DFT results

Compound; Symmetry; Case; measured; Functional; Remark; CBM depth below vacuum [eV]
monoclinic Ag1 Ga1 Se3 Zn1; Cm, no. 8; (010) surface, 8.0 Å thick; -; N12-SX; doubtful: this k-mesh is coarse for a metal; 3.56
orthorhombic Al1 Ga1 N1 P1; Pmc21, no. 26; (110) surface, 9.1 Å thick; -; r²SCAN; -; 3.68
trigonal Al5 N6 Sc1; P31m, no. 157; (10-10) surface, 14.3 Å thick; -; r²SCAN+D3(BJ); -; 2.54
rhombohedral K1 La1 S2; R-3m, no. 166; (11-20) surface, 6.4 Å thick; -; PBEsol; -; 2.22
Mo2SSe2Te; Cm; sheet, 1 layer; -; r²SCAN+D3(BJ); doubtful; 4.12
orthorhombic Cu2 S2 Se1 Si1; Imm2, no. 44; (010) surface, 16.5 Å thick; -; mBEEF; -; 4.11
tetragonal Ga1 Sb1; P42/mnm, no. 136; (001) surface, 4.3 Å thick; Ga1 Sb1 (F-43m): electron affinity 4.06 eV (approximate value); vdW-DF-cx; -; 3.76
orthorhombic O1 Zn1; Pnma, no. 62; (001) surface, 10.4 Å thick; O1 Zn1 (wurtzite, P63mc): electron affinity 4.35 eV; PBEsol; -; 4.36
rhombohedral Al1 C1 O1 Y1; R-3m, no. 166; (11-20) surface, 5.2 Å thick; -; N12; -; 2.66
cubic Rh1 Sb1 Th1; F-43m, no. 216; (110) surface, 9.4 Å thick; -; HSEsol; -; 3.12
CsRhSe2; P-3m1; (11-20) surface, 11.6 Å film; -; vdW-DF2; -; 3.11
EuHBr; P4/nmm; (100) surface, 10.1 Å film; -; HSE06; -; 1.54
tetragonal Ca1 Ge1 Sr1; P4/nmm, no. 129; (100) surface, 12.2 Å thick; -; LAK; -; 2.69
tetragonal N2 Sc1 Y1; I41/amd, no. 141; (110) surface, 13.3 Å thick; -; HSE06; -; 2.10
monoclinic Al1 Cs6 Sb3; P21/m, no. 11; (010) surface, 12.9 Å thick; -; BEEF-vdW; -; 2.47
monoclinic Hf1 Pt1 Se6 Zr1; Cm, no. 8; nanosheet, 1 layer thick; -; HSE06; -; 4.52
orthorhombic Cd2 Mg1 S2 Se1; Imm2, no. 44; (100) surface, 8.3 Å thick; -; PBEsol; -; 4.16
orthorhombic Mg3 O4 Zn1; Imm2, no. 44; (100) surface, 7.0 Å thick; -; PBEsol; -; 2.85
S1 Te1 W1; -; V_W (q = 0) (12-fold site) in a sheet, cell size N_atoms = 36; -; vdW-DF-cx; -; 4.51
cubic Ac1 H1 O1; F-43m, no. 216; (110) surface, 10.3 Å thick; -; HSE06; -; 0.81
trigonal Cl6 In1 Rb1 Sn1; P312, no. 149; (11-20) surface, 7.0 Å thick; -; MS1; -; 3.07
orthorhombic Al5 As1 P2 Sb2; Imm2, no. 44; (100) surface, 6.1 Å thick; -; MS2; -; 5.00
PdSe; P42/mmc; (101) surface, 9.5 Å film; -; HSE06; -; 5.07
rhombohedral Cl6 Nb1 Rb1; R-3m, no. 166; (11-20) surface, 19.2 Å thick; -; r²SCAN+rVV10; -; 5.33
α-Cu3V2O8; P-1, no. 2; (001) surface, 18.2 Å thick; -; r²SCAN; -; 6.13
monoclinic Fe1 Ni1 Se4; P21/c, no. 14; (010) surface, 11.6 Å thick; -; HSE06; doubtful: the run may have ended in a false, metastable or unconverged electronic or spin state; 4.32
trigonal H1 K1 Na1 P1; P3m1, no. 156; (11-20) surface, 7.4 Å thick; -; PBEsol; -; 2.26
Cd5S4Se; I-4; (100) surface, 9.3 Å film; -; r²SCAN+rVV10; -; 4.65
Ga5P4Sb; I-4; (100) surface, 17.6 Å film; -; r²SCAN+D3(BJ); -; 3.54
trigonal La1 Li2 Na1 P2; P-3m1, no. 164; (11-20) surface, 10.7 Å thick; -; HSE12; -; 2.45
orthorhombic Ag3 P1 Te4; Pmn21, no. 31; (110) surface, 11.3 Å thick; -; vdW-DF; -; 4.04
SrCu2Se2; P-3m1; (11-20) surface, 10.3 Å film; -; N12; -; 2.68